First-principles data

r2SCAN+rVV10 run on wurtzite CoO(0001) with 5.7 bridging OH per nm² (a model of cobalt's native oxide), reaction MoCl5 → MoCl4* + Cl* at a full inhibitor layer of butanethiol (bound by BuSH + OH* → C4H9S* + H2O; 5.7 per nm²), 1.40 nm² cell (remark: not checked against measurements; a higher saddle may lie on the way; a surface atom is drawn up, over an unknown barrier; from a constrained structure, not a true saddle; its electronic state is in doubt; the top may be a constrained point on the way into the layer) finished: ΔE‡ relative to the separated reactants = 1.33 eV, transition-state energy difference between the inhibited and uninhibited surfaces (inhibited − uninhibited, each at its best site) = 5.41 eV
harmonic transition-state theory on optB88-vdW//rev-vdW-DF2 run on the reaction C2H5* → CH3* + CH2* on N/Ti-terminated TiN(100) (remark: the same calculation in rev-vdW-DF2 missed its lab check on barriers) finished: log10(k1/s⁻¹), forward step, T = 200 °C = -13.0, log10(k1/s⁻¹), forward step, T = 300 °C = -8.6, log10(k1/s⁻¹), forward step, T = 400 °C = -5.4, common logarithm of the rate constant of the back reaction in s⁻¹ per site, at 300 °C and unit coverages = 1.5
DFT-r2SCAN run on TiP (P63/mmc), r2SCAN structure finished: Fermi velocity averaged over the Fermi surface = 3.74 ×10⁵ m/s
r2SCAN + T-matrix and Boltzmann transport run on zinc blende GeSi, Ta substituting for Ge, ordered structure, charge state -1, 2 unpaired electrons, phonon-carrier scattering neglected, defect concentration 1×10²⁰ cm⁻³, T = 300 K, RTA (remark: this method missed its lab check on dopants that give free carriers; leaves out scattering by the defect's spin or reorientation; the real, disordered material conducts heat much less well) finished: upper cutoff frequency for 50% of the cumulative phonon thermal conductivity = 1.4 THz, phonon mean free path (MFP) at which cumulative κ reaches 50% of the total = 480 nm
DFT-HSE06 run on Si, substitutional Pd, charge-state-specific ground-state geometry (remark: the spin is unsure) finished: variation in defect formation energy with Fermi level at the top of the valence band, charge state -1, isotropic volume change of -1.5% = -22 meV, variation in defect formation energy with Fermi level at the top of the valence band, charge state -1, isotropic volume change of +1.5% = 17 meV, formation energy relative to the unstrained crystal at +2% biaxial strain in the (001) plane, most stable orientation, defect charge -1, Fermi energy at the valence band edge = -387 meV, formation energy at -1% strain under [110] uniaxial stress relative to the unstrained crystal, charge state -1, energetically most favourable orientation, Fermi level at the valence band maximum = -152 meV, formation energy at +1% strain under [110] uniaxial stress relative to the unstrained crystal, charge state -1, energetically most favourable orientation, Fermi level at the valence band maximum = -140 meV
LAK run on Ni2ZrAl (Fm-3m) (remark: not checked against measurements; the lattice has imaginary phonons at 295 K in one or more functionals) finished: areal ballistic conductance for transport normal to the (001) plane = 0.685 ×10¹⁵ S/m², areal ballistic conductance for transport normal to the (110) plane = 0.767 ×10¹⁵ S/m², areal ballistic conductance for transport normal to the (111) plane = 0.827 ×10¹⁵ S/m², orientation-averaged ballistic conductance per unit area = 0.771 ×10¹⁵ S/m²
DFT-HSE06 run on wurtzite GaN (P63mc), interstitial N, charge 0, spin 1/2, about Cs symmetry, nucleus: Ga with 4 N at 1.89 to 1.94 Å, 2.63 Å from the atom with the most spin, mean of 2 alike finished: CQ(⁶⁹Ga) = 24.0 MHz, EFG asymmetry parameter η = 0.35, site spin magnetisation (Voronoi-cell integration) = 0.031 electrons, s contribution to the site's PAW-sphere spin magnetisation = 0.011 electrons, Np↑ − Np↓ in the atom's PAW sphere = 0.029 electrons, integrated d spin density inside the atomic PAW sphere = 0.009 electrons
rev-vdW-DF2 run on Cp adsorbed on Al-terminated γ-TiAl(110) (remark: this method missed its lab check) finished: ΔEf [CH4(g)/H2(g) reference] = 5.32 eV
DFT-PBEsol run on RhAl (CsCl prototype), Σ5 (310)[001] symmetric tilt GB, Si on Al site, 1 solute atom per 0.84 nm² (remark: not checked against measurements) finished: energy of the solute at its most stable segregation site minus that on a substitutional site in bulk RhAl = -0.49 eV
DFT-r2SCAN run on Al-site S at the [1-10] symmetric tilt Σ3 (111) grain boundary in CsCl-type NiAl, 1 solute atom per 0.57 nm² (remark: not checked against measurements) finished: Rice-Wang change in work of separation per solute atom, solute left in its as-cleaved position (negative if embrittling) = -2.08 eV, change in the Griffith work of interfacial separation due to the solute (solute left at the site where cleavage finds it) = -0.59 J/m^2, as-cleaved fracture-surface segregation energy relative to substitutional solute in bulk NiAl (negative = attractive) = -3.04 eV
scalar-relativistic r2SCAN run on an isolated pair of neutral He and Te atoms, lowest electronic state found, relative to the separate atoms (remark: not checked against measurements) finished: interatomic potential at 2.4 Å = 0.347 eV, interatomic potential at 2.6 Å = 0.185 eV, interatomic potential at 2.8 Å = 0.098 eV, interatomic potential at 3 Å = 0.051 eV
ωB97M-V//ωB97X-D3(BJ) run on the gas-phase dissociative ionization e⁻ + OsCp2 → OsCp⁺ + Cp + 2 e⁻ (remark: not checked against measurements) finished: 0 K thermochemical limit for the reaction = 12.82 eV
RPBE//rev-vdW-DF2 run on H adatom on Mo(110) already carrying 6.8 N atoms/nm², slab cell with a surface area of 1.75 nm² (remark: the same calculation in rev-vdW-DF2 missed its lab check on clean surfaces; the clean surface's cell may differ in width) finished: change in adsorption energy relative to the clean surface (positive = weaker binding) = 0.16 eV
DFT-HSE06 run on N on O's site in a stack of amorphous HfO2 between TaN(001) electrodes, 8.2 angstrom from the electrode's outer atomic plane at interface no. 1, inside non-crystalline HfO2, bonding partners 3 Hf, 8.0×10¹³ per square centimetre (remark: one site in one model; far spins add noise; not checked against measurements) finished: E_f at the electrode's EF (N2 and O2 molecule references) = 3.08 eV
PBEsol + Boltzmann transport with a constant relaxation time run on LaRhGe3 (I4mm), r2SCAN structure (remark: the same calculation in r2SCAN missed its lab check on Hall coefficients for a constant mean free path) finished: ordinary Hall coefficient R0 at 295 K in a weak field parallel to a (negative for electron-like carriers) = 2.60 ×10⁻¹⁰ m³/C, low-field ordinary Hall coefficient RH at 295 K for B ∥ c = 5.39 ×10⁻¹⁰ m³/C, ordinary ⟨RH⟩ (295 K, B → 0, orientation average) = 3.53 ×10⁻¹⁰ m³/C
DFT-PBEsol run on silicon-doped tetragonal-phase Hf0.5Zr0.5O2 (P42/nmc), doping level 6.25% of cation sites, epitaxially strained to the (111) plane of the polar phase at +2% biaxial strain, in its own lowest-energy orientation, single Hf15Zr15Si2O64 SQS (remark: the same calculation in r2SCAN+rVV10 missed its lab check; the tetragonal cell is distorted, and is tetragonal only on average) finished: ⟨ε^S⟩, static relative permittivity = 29.6, zero-frequency out-of-plane permittivity, strain-clamped, with the fourfold axis roughly 55° from the film normal = 26.4, smallest principal value of εr^S (static) = 22.6, middle principal static relative permittivity at fixed strain = 29.6, largest eigenvalue of the static dielectric tensor at fixed strain = 36.6
DFT-r2SCAN run on Al1 N1, interstitial H atom neighboring an Al vacancy defect, q = -2 (remark: such values missed their lab check, which had only other elements) finished: Al 2p core-electron binding energy shift ΔCEBE referenced to defect-free bulk (initial-state model, mean of 3 atoms at a distance of 2.7 Å from the defect centre) = -0.70 eV, initial-state Al 2p core-level binding energy shift relative to the pristine crystal for an atom 3.0 Å from the defect center = -1.22 eV, Al 2p core-electron binding energy shift ΔCEBE referenced to defect-free bulk (initial-state model, mean of 4 atoms at a distance of 3.1 Å from the defect centre) = -1.33 eV, Al 2p core-electron binding energy shift ΔCEBE referenced to defect-free bulk (initial-state model, mean of 2 atoms at a distance of 3.3 Å from the defect centre) = -1.25 eV, Al 2p core-electron binding energy shift ΔCEBE referenced to defect-free bulk (initial-state model, mean of 2 atoms at a distance of 3.5 Å from the defect centre) = -1.35 eV
LC-ωPBE-D3(BJ)/SMD//B3LYP-D4 run on aqueous cleavage of the B-O bond of B(OH)2-OSi(OH)3 (a cluster model of borosilicate glass) by water (helped by acetic acid), 3 extra explicit H2O, [etchant] = 1 M, associative pathway (remark: this method missed its lab check; the change with temperature is unreliable) finished: log10 of the Eyring rate constant per bond (s⁻¹) at 80 °C and 1 M etchant = 4.3
r2SCAN+rVV10 on rescaled rev-vdW-DF2 geometries run on one indium atom replacing a host atom in the outermost atomic plane of the stepped (211) face of iridium (remark: the same calculation in rev-vdW-DF2 missed its lab check on pure metals) finished: reaction energy of In-for-Ir substitution by InH3 gas, with 3/2 H2(g) and solid Ir as by-products = -4.19 eV, segregation energy E_seg with respect to the same type of site at a depth of 4.6 Å (negative if this site is favoured) = -2.75 eV
LAK on r2SCAN geometries run on amorphous Ga2O3, O atom (bonded to 4 Ga; to 3 Ga without the defect; 3.82 Å from the defect) at interstitial H (charge -1; as a hydroxyl; nearest metals Ga at 2.4 Å, Ga at 2.4 Å, Ga at 2.5 Å, Ga at 2.8 Å and Ga at 3.2 Å) (remark: such values missed their lab check; a learned potential made the glass; metals trap two of the electrons, and in HSE06 such forms are almost never as stable as charge +1; includes a lasting rearrangement of the glass) finished: ¹⁷O C_Q = 2.58 MHz
HSE06 on r2SCAN+rVV10 geometries run on monolayer PtSe2 on a polar monolayer of CuInP2Se6, √3×√3 on 1×1 cells, rotated by 30°, the polar layer strained to fit, the polar layer's dipole away from PtSe2, which lies on its side without the Cu (remark: not checked against measurements) finished: computed electronic band gap = 1.7 eV
HSE06 on r2SCAN geometries run on low-density amorphous InGaZnO4 (5.24 g/cm³), O atom (bonded to 2 In and 1 Ga; 2.80 Å from the defect) at an O vacancy holding one H (charge -1; as H on metal; the missing O was bonded to 1 In, 1 Ga and 1 Zn; nearest metals Zn at 1.6 Å, Ga at 2.1 Å, In at 2.7 Å, In at 3.6 Å and In at 3.7 Å) (remark: such values missed their lab check; a learned potential made the glass; metals trap two of the electrons, and in HSE06 such forms are almost never as stable as charge +1; includes a lasting rearrangement of the glass) finished: ¹⁷O C_Q = 5.62 MHz
ωB97X-D3(BJ) run on gaseous WOF4(NHMe2)⁺, doublet, in loosely held pieces, cation of: (dimethylamine)tetrafluorooxotungsten finished: net Hirshfeld charge on the W atom = 1.04 e, net Hirshfeld charge on the O atom = -0.22 e, minimum Hirshfeld atomic charge q(F) = -0.20 e, highest q_Hirshfeld among the F atoms = -0.14 e, Hirshfeld atomic spin population of tungsten = 0.00, Hirshfeld atomic spin population of oxygen = 0.00
r2SCAN+rVV10//rev-vdW-DF2 run on N overlayer of adatoms on Si-terminated TaSi2(10-12), slab cell with a surface area of 1.53 nm² (remark: not checked against measurements) finished: ΔEf per adsorbate at 0.7 nm^-2 vs. N2(g), mean = -1.43 eV, ΔEf per adsorbate at 2.0 nm^-2 vs. N2(g), mean = -1.38 eV
DFT (LDA) run on oxygen-deficient La-doped rutile TiO2 (2 Ti-site La and 1 O vacancy in 12 f.u.), energetically most favorable arrangement found, stress-free (P1), referred to the ideal rutile cell with a ≤ b (remark: the same calculation in r2SCAN+rVV10 missed its lab check; the rutile cell is probably only metastable; the rutile cell is partly reconstructed; the rutile cell can't hold a distortion that may lower it; the cell is polar, so this may be a frozen ferroelectric's response; undoped rutile TiO2 comes out much too soft) finished: soft-mode frequency ωs in the a direction = 192 cm⁻¹, soft-mode frequency along the b axis = 57 cm⁻¹, polar soft-mode frequency ωSM along c = 67 cm⁻¹, soft-mode fraction of the ionic dielectric constant along a = 0.12, ratio of the soft-mode dielectric strength to the ionic permittivity along b = 0.13, fraction of the c-axis ionic permittivity due to the soft mode = 0.11
r2SCAN+rVV10 run on initially clean rutile TiO2(110) with 5.2 O atoms per nm² each replaced by 2 F atoms, 1.15 nm² slab cell (remark: sensitive to the slab's thickness) finished: mean Bader charge before modification of surface Ti bonded to 1 F of the added atoms = 2.35 e, mean QTAIM (Bader) atomic charge of surface Ti in the modified surface, 1 added F attached = 2.38 e, average initial length of the Ti–O back bonds left unbroken by the modification, for surface Ti atoms that bond to 1 added F = 1.953 Å, average backbond length to O after the modification for surface Ti bound to 1 of the added F (intact backbonds only) = 1.962 Å
optB88-vdW//rev-vdW-DF2 run on CH2NH2(ads) → CHNH2(ads) + H(ads) on HfN(100) with mixed Hf/N termination (remark: the same calculation in rev-vdW-DF2 missed its lab check; the program warned about an electronic state) finished: reaction barrier measured from the adsorbed reactant = 1.55 eV
scalar-relativistic r2SCAN run on an isolated pair of neutral B and P atoms, lowest electronic state found finished: energy of the HOMO with the atoms 0.7 Å apart = -6.96 eV, energy of the HOMO with the atoms 0.8 Å apart = -6.96 eV, energy of the HOMO with the atoms 0.9 Å apart = -7.12 eV, energy of the HOMO with the atoms 1 Å apart = -7.38 eV, energy of the HOMO with the atoms 1.1 Å apart = -7.71 eV, energy of the HOMO with the atoms 1.2 Å apart = -7.72 eV
HSE06-D3(BJ)//r2SCAN+rVV10 run on α-cristobalite SiO2(101) with 4.9 single silanols per nm², etch step (*NH)(*O)2SiF + HF(g) + HF(g) → (*O)2SiF2···*NH2 + HF(g) (HF adding across the Si-N back bond, with a second HF as the proton's relay; NH in place of one of the site's O neighbours), 1.63 nm² cell (remark: not checked against measurements; a better way to the gas may need less) finished: energy to desorb the gaseous product = 0.51 eV
r2SCAN on r2SCAN+rVV10 geometries run on pristine RuAl (110) facet, O atom (in C10H9Co2O4; bonded to C, and to Ru of the surface) of reacted dicobalt hexacarbonyl tert-butylacetylene (split into C10H9Co2O4 (on Al and Ru), 2 × CO (on Ru) and H (on Ru)), adsorbed at an areal density of 1.00/nm² (remark: other products may be lower) finished: ground-state Bader charge of O = -1.12 e, QTAIM charge of O in the presence of the core hole, including the hole's charge = -0.76 e, change in adsorbate Bader electron population from the ground state to the core-hole state (overestimates electron transfer) = 0.91
ωB97M-V/C-PCM//B3LYP-D4 run on the aqueous cleavage of the Ge-Sn bond of GeF3-SnH3 (a cluster model of GeSn) by HF, 3 further explicit waters, etchant at 1 mol/L, associative path (remark: this method missed its lab check; no saddle was found, so a constrained structure stands in for it; in ωB97M-V/SMD it lies below a neighboring minimum, so is no barrier from that side) finished: Gibbs energy of activation Δ‡G for TS1 measured from the isolated reactants (formation of the Ge-O bond, 25 °C) = 35.1 kJ mol⁻¹
r2SCAN ΔSCF on r2SCAN+rVV10 geometries run on HfO2(-111) (monoclinic, clean surface), C atom (in C2H3O2; bonded to 3 H and C) of reacted acetic acid (split into C2H3O2 (on Hf) and H (on O)), adsorbed at an areal density of 0.76/nm² (remark: not checked against measurements; other products may be lower) finished: ΔBE(C 1s) vs. C bonded to 3 H and C in AcOH(g) = -1.06 eV, ΔBE_initial-state(C 1s) vs. C bonded to 3 H and C in AcOH(g) = 0.16 eV, core-hole screening contribution to the C 1s binding energy shift with respect to C bound to 3 H and another C in gaseous AcOH = -1.22 eV